First-principles data

r2SCAN on HSE06 geometries gives C_N-O_i in beta-silicon nitride (space group P63/m) (charge +2, spin 1/2, on the N site with 3 Si at a mean 1.73 Å, about C1 symmetry, nucleus: N with 1 C at 1.46 Å and 3 Si at 1.92 to 1.94 Å, 1.46 Å from the atom with the most spin) (remark: in a test radical the isotropic part was over 25% off the all-electron value) an isotropic hyperfine parameter A_iso of ¹⁴N of 0.53 MHz and a dipolar hyperfine coupling T of ¹⁴N (A∥ = A_iso + 2T) of 2.09 MHz.